DFT results

Crystal  Case  Method  Remark  Estimated asymptotic outward kinetic energy of SiO3 for an initial recoil energy of 27.13 eV [eV]
Si3N4(10-10) (β), bare then modified, 2 N ⟶ 3 O at 3.0 nm⁻²  recoil ejection of SiO3 from the surface, kick along the outward normal to the group SiO3 as a whole with ligands that it shared with its neighbours, which has 1 Si-N and 3 O-Si bonds to the surface and whose Si lies 1.04 Å below the highest atom, 1.32 nm² cell at 0 K  r²SCAN molecular dynamics  not checked against measurements  2.61